First-principles data

Calculations on tetragonal Sr$_{2}$ZrRuO$_{6}$ [I4/m] (uniaxial strain ε = +0.5% along [100]) with LDA yield a DOS within ~0.2 eV of E$_{F}$ of 0.302 states/eV per atom, a spin polarisation near the Fermi level of -75.91 % and a largest on-site spin moment of 1.312 μ_B.